- MgTiF6 (C2/m): mBEEF (remark: doubtful) cell volume per atom 14.2 Å³/atom
- ZnSnO3 (Amm2), lattice fixed to that of ZnGeO3: PBE0+SOC calculated energy band gap 2.97 eV [lab value: ZnSnO3 (phase not stated): band gap = 3.5 eV (1e+20 carriers per cm³)]
- MnZnSe2 (P-4m2): rVV10 (remark: not the ground state; without LO-TO splitting) highest Γ-point phonon frequency 219 cm-1
- MgScPdSn (F-43m): HSE06 (remark: without LO-TO splitting) highest Γ-point phonon frequency 233 cm-1